* rhombohedral Mn₃TeO₆ (R-3): r²SCAN+U bulk modulus B 130 GPa
* Pr3Rh2Sn2 (Pbcm): r2SCAN (remark: 4f moments left out) magnetization M 0.00 μB per atom
* trigonal Ba₂(BO₃)Br (P-3m1): HSE06 computed bandgap 4.89 eV
* cubic K3Sb (Fm-3m): derived from r²SCAN and from the RPA on the volume (on r²SCAN's orbitals) RPA contraction 2.3 %
* triclinic SrFe₂(P₂O₇)₂ (P-1): r²SCAN+U bulk modulus B 76 GPa
* tetragonal BaMgSbF (P4/nmm): r2SCAN ρ 4.81 g cm⁻³, decomposition energy ΔE_d (compound minus competing phases) -29 meV atom⁻¹, cohesion energy 4.00 eV atom⁻¹
* monoclinic BaP₃ (C2/m): r2SCAN ρ 3.82 g cm⁻³, decomposition energy ΔE_d (compound minus competing phases) -33 meV atom⁻¹, cohesion energy 3.89 eV atom⁻¹
* Ti3MoGa2 (Cmmm): r2SCAN E_f -0.49 eV atom⁻¹
* LuThSe2 (R-3m): r2SCAN shear modulus of elasticity 48 GPa, modulus of elasticity in tension 122 GPa
* orthorhombic SrB₂O₄ (Pbcn): r2SCAN bulk modulus B 76 GPa
* normal spinel MgAl₂O₄: r2SCAN ρ 3.58 g cm⁻³, decomposition energy ΔE_d (compound minus competing phases) -41 meV atom⁻¹, cohesion energy 6.15 eV atom⁻¹; vs measured: density = 3.58 g/cm³ (293 K), cohesive energy = 6.101 eV per atom
* tetragonal MgAl (P4/mmm): r2SCAN ρ 2.27 g cm⁻³, decomposition energy ΔE_d (compound minus competing phases) 23 meV atom⁻¹, cohesion energy 2.65 eV atom⁻¹, DOS at E_F 0.37 per eV per atom